Calculated properties

Compound, Symmetry, Case, Theory, Remark, Result
SiC, -, "Pd migration by the interstitial mechanism, 3C, charge +1, unpaired electrons: 1", RPA+ on HSE06's orbitals, The program warned of lost_moment; this method missed its lab check, ΔEm for three-dimensional migration 1.53 eV
monoclinic La₂O₂(O₂), C2/m, "missing O atom, Wyckoff 4i, at 0.15 0 0.86 in direct coordinates", HSE06, -, (0/2−) defect level above the top of the valence band 2.33 eV; (0/2−) defect level below the bottom of the conduction band 2.95 eV
β-V₂O₅, -, "H in an interstitial position, in equilibrium with the competing phases the host would decompose into", r2SCAN+rVV10 with HSE06 band edges, further charges may be stable, defect formation energy of the +1 charge state for EF at the valence band edge -2.06 eV
(100)-oriented tetragonal In₂TeS₄ surface, I4/m, "terminated by 2 S over In₂Te, from the bulk band edges", r2SCAN+rVV10, -, CBM depth below vacuum 4.60 eV